Simulation summary

compound; space group; functional; volume [Å³/atom]
Sr2AgAuCu2Si4; #21; DFT (PBEsol); 18
ordered PbSi1.5Ge1.5; #8; r2SCAN meta-GGA; 26